Computed values

AMSET without the carriers' screening of phonons (r2SCAN's bands fitted to HSE06's, with spin-orbit coupling) predicts that Mg5SeS4 in I4/m, tetragonal (temperature: 600, bands: hse06, carriers: electrons, doping: 19) has an AMSET-predicted Seebeck coefficient α at 600 K for 10¹⁹ cm⁻³ electron doping of -320 μV K⁻¹, a (S²σ)_max (n-type, T = 600 K, AMSET) of 7.3 μW/(cm K²), a maximum n-type power factor along the best axis at 600 K (AMSET) of 7.3 μW/(cm K²), a thermoelectric power factor (PF) anisotropy ratio, best/worst axis, with electron doping optimised for the best axis (AMSET, T = 600 K) of 1.0 and a peak dimensionless figure of merit for electron carriers at 600 K with an assumed phonon thermal conductivity κ_ph of 0.31. AMSET without the carriers' screening of phonons (r2SCAN's bands fitted to HSE06's, with spin-orbit coupling) gives chalcopyrite AlAgTe2 an AMSET-predicted Seebeck coefficient α at 600 K for 10¹⁹ cm⁻³ electron doping of -170 μV K⁻¹, a Fröhlich scattering rate for electrons in the pristine material at 600 K of 34.4 per ps, a relative contribution of polar optical phonons to electron scattering in the pure crystal at 600 K of 91 % and a σ (AMSET, n_e = 10¹⁹ cm⁻³, T = 600 K) of 237 S/cm.